Within MACE-MPA-0 (machine-learned potential), a (11$\bar{2}$0) slab of TaNbFe$_{4}$Al$_{2}$ (#166) (film 4.2 angstroms in thickness) is found to have an E$_{surf}$ of 2.28 J/m^2.
A (11$\bar{2}$0) slab of wurtzite AlSb (#186) (film 8.8 angstroms in thickness) was studied in PBE+D3(BJ), where its electron affinity equals 3.74 eV. When AlSb (zincblende, F-43m) is measured, the electron affinity is 3.65 eV.
ordered Hf$_{0.5}$Zr$_{0.5}$C (#166) was studied in DFT (PBE), where its average DOS within approximately ±0.4 eV of the Fermi level equals 0.149 states/eV per atom.
Neutral antisite In on the Sb sublattice (site 3 of 4) in Al$_{2}$InGa$_{3}$Sb$_{6}$ (#8) (36 atoms per supercell, pure elements as reference) was studied in MACE-MPA-0 (machine-learned potential), where its defect formation energy equals 1.08 eV.
A Pb-for-Ti substitution (next to 1 C and 5 N) in Hf$_{2}$Ti$_{6}$CN$_{7}$ (#139) (1 out of 12) was studied in DFT (PBE) (remark: doubtful: it includes the strain energy of another functional's geometry), where its ΔE$_{sub}$ equals 8.57 eV.
Within DFT (PBE), ordered Zn$_{0.75}$Cd$_{0.25}$O (#221) is found to have a bulk modulus B of 152 GPa.
Within PBE+D3(BJ), a sheet of tetragonal BiOI (P4/nmm) (3 layers) is found to have a cleavage energy of 0.32 J/m^2.
A (0001) slab of alpha-Co (film 10.1 angstroms in thickness) was studied in MEAM (force field), where its E$_{surf}$ equals 2.10 J/m^2. In experiments on Co (β (HCP), P63/mmc), the mean surface energy is 2.1 J/m².
Within DFT (PBEsol), NbMo2 (P-3m1) is found to have an elastic modulus C$_{33}$ of 341.3 GPa, an elastic modulus C$_{44}$ of 124.7 GPa and a polycrystalline Poisson's ratio ν (Hill average) of 0.316.
A (11$\bar{2}$0) slab of Ag$_{5}$In$_{3}$ (#164) (film 7.8 angstroms in thickness) was studied in DFT (PBE), where its electron work function equals 4.07 eV.
A neutral In monovacancy in ScIn$_{2}$Al$_{3}$N$_{6}$ (#157) (supercell of 36 atoms) was studied in DFT (PBEsol), where its computed widest band gap in the vicinity of the Fermi level equals 1.440 eV and its computed ε(lowest unoccupied) − ε(highest occupied) equals 0.450 eV.
Within DFT (PBE), the (100) surface of stishovite (SiO2) (P42/mnm) (8.4 Å film) is found to have an electron affinity of 4.31 eV. As measured, SiO2 (phase not stated) has an electron affinity of 0.9 eV.